First-principles data

With DFT-HSE06, we obtain for hexagonal InAuTi in No. 194 a lowest Γ-point phonon frequency excluding acoustic modes (imaginary reported as negative) of 54.14 1/cm.
With B3LYP+SOC, we obtain for tetragonal HgCd₂MgS₄ in No. 121 ((001) biaxial strain, ε = -1%) a calculated min. direct gap of 2.449 eV.